Simulation summary

ordered Si0.5Sn0.5 [P63mc, #186], -0.5% (0001) biaxial strain by DFT (LDA) => lowest optical phonon at the zone centre (negative if imaginary) 37.26 cm⁻¹